Calculated properties

rev-vdW-DF2 gives *OOH → *OH + *O over Cu(111) a O-O distance in the transition state (breaking bond) of 1.63 Å, a magnitude of the transition state's imaginary frequency (rigid slab) of 197 cm-1, a net Bader charge on the adsorbate in the transition state of -0.70 e and a zero-point correction to the forward barrier of -0.02 eV.

rev-vdW-DF2 gives O-O bond scission in adsorbed O2 to give 2 O* on Rh(111) precovered by 9.9 O nm⁻² (1.01 nm² cell) (remark: the layer rearranges into a higher form than its reference, and a lower one may exist; the search may have missed a lower arrangement of the layer) a O-O distance in the transition state (breaking bond) of 1.81 Å, a magnitude of the transition state's imaginary frequency (rigid slab) of 341 cm-1, a net Bader charge on the adsorbate in the transition state of -0.87 e and a zero-point correction to the forward barrier of -0.03 eV.

rev-vdW-DF2 predicts that the dissociation step O2(a) → 2 O(a) over Ir(111) with an acac surface density of 1.9 nm⁻² (1.61 nm² cell, acac: acetylacetonate) (remark: the barrier may be too high, as the path starts above the reactants' lowest state) has a O-O distance in the transition state (breaking bond) of 1.69 Å, a magnitude of the transition state's imaginary frequency (rigid slab) of 379 cm-1, a net Bader charge on the adsorbate in the transition state of -0.90 e and a zero-point correction to the forward barrier of -0.03 eV.

rev-vdW-DF2 gives O2* → 2 O* on Ni/Si-terminated NiSi(111) (remark: it probably has a faster way to split) a O-O distance in the transition state (breaking bond) of 1.56 Å, a magnitude of the transition state's imaginary frequency (rigid slab) of 96 cm-1, a net Bader charge on the adsorbate in the transition state of -1.68 e and a zero-point correction to the forward barrier of -0.03 eV.

rev-vdW-DF2 gives *O3 → *O2 + *O over Pt(111) (remark: it probably has a faster way to split) a O-O distance in the transition state (breaking bond) of 1.45 Å, a magnitude of the transition state's imaginary frequency (rigid slab) of 87 cm-1, a net Bader charge on the adsorbate in the transition state of -0.66 e and a zero-point correction to the forward barrier of -0.01 eV.

rev-vdW-DF2 gives the reaction O2* → 2 O* on Si-terminated Mo5Si3(110) (remark: it probably has a faster way to split) a O-O distance in the transition state (breaking bond) of 1.68 Å, a magnitude of the transition state's imaginary frequency (rigid slab) of 480 cm-1, a net Bader charge on the adsorbate in the transition state of -1.79 e and a zero-point correction to the forward barrier of -0.04 eV.

rev-vdW-DF2 gives *OOH → *OH + *O over W(110) (remark: the saddle is mainly another motion than the bond's breaking) a O-O distance in the transition state (breaking bond) of 1.47 Å, a magnitude of the transition state's imaginary frequency (rigid slab) of 31 cm-1, a net Bader charge on the adsorbate in the transition state of -0.60 e and a zero-point correction to the forward barrier of 0.00 eV.